First-principles data

trigonal Ba2TiVS6 [P-3m1, No. 164] was studied in r2SCAN meta-GGA, where its valence-band separation E_v1 − E_v2 within the VBM spin channel equals 0.24 eV. Within r²SCAN+rVV10, tetragonal La4Bi2Sb [I-42d, No. 122] is found to have a shear elastic modulus of 28.4 GPa, an E of 71.6 GPa, a Poisson's ratio of 0.26, a density ρ of 7.73 g/cm3, a B of 49.9 GPa and a universal anisotropy index (5G_V/G_R + K_V/K_R − 6) of 0.36. tetragonal (PCl4)(Cl3) [P-421m, No. 113] was studied in r²SCAN+rVV10, where its electron eff. mass (ab plane) equals 2.1 m0 and its c-axis electron effective mass equals 5.5 m0. monoclinic Cs3TmY2Te6 [C2/m, No. 12] was studied in HSE06 hybrid DFT (remark: 4f levels left out), where its calculated band-gap energy equals 1.94 eV. Within r2SCAN meta-GGA, cubic MgCu4Al [F-43m, No. 216] (remark: metallic, and in good metals electrons carry most of the heat) is found to have a Pugh ratio (K/G) of 3.06, a longitudinal elastic wave velocity (v_l) of 5.30 km s⁻¹, a transverse sound velocity of 2.53 km s⁻¹, an average sound speed v_avg of 2.84 km s⁻¹, a Debye temperature (Θ_D) of 357 K and a minimum lattice thermal conductivity κ_min of 1.0 W/m-K. Within r²SCAN+rVV10, triclinic C20H22Br2I2N8O4S2 [P-1, No. 2] is found to have an electron effective mass at 4° from [101] of 1.1 m0 and an electron effective mass at 19° from the a axis of 48 m0. Within r2SCAN meta-GGA, monoclinic Sr2BN2I [P21/m, No. 11] is found to have a b-axis electron effective mass of 0.36 m0, an electron effective mass at 11° from [101] of 0.37 m0 and an electron effective mass at 25° from [10−1] of 0.39 m0. trigonal AgNi2Se3 [P-3m1, No. 164] was studied in r2SCAN meta-GGA, where its bulk modulus equals 65 GPa. Within r2SCAN meta-GGA, monoclinic Ag8Zn3In2 [P2/m, No. 10] is found to have a 4d orbital population per Ag atom (occupied states) of 9.8, an occupied Ag 4d band centre relative to E_F of -5.09 eV, a 3d orbital population per Zn atom (occupied states) of 10, an occupied Zn 3d band centre relative to E_F of -7.68 eV, a 5s orbital population per In atom (occupied states) of 1.3 and an occupied In 5s band centre relative to E_F of -5.76 eV. Within r2SCAN meta-GGA, monoclinic Sc2Pd4Zn3 [C2/m, No. 12] is found to have an imaginary part of the dielectric constant due to interband transitions at 3 eV of 11 and an imaginary part of the dielectric constant due to interband transitions at 5 eV of 8.3. tetragonal ScPd12Bi3 [P4/mmm, No. 123] was studied in r2SCAN meta-GGA, where its 3d orbital population per Sc atom (occupied states) equals 1.6, its occupied Sc 3d band centre relative to E_F equals -2.91 eV, its 4d orbital population per Pd atom (occupied states) equals 9.3, its occupied Pd 4d band centre relative to E_F equals -2.98 eV, its 6s orbital population per Bi atom (occupied states) equals 1.7 and its occupied Bi 6s band centre relative to E_F equals -11.52 eV. rhombohedral Rb3Na3MnBr8 [R-3m, No. 166] was studied in r²SCAN+U+rVV10, where its average spin moment per Mn atom including induced moments equals 5 μB.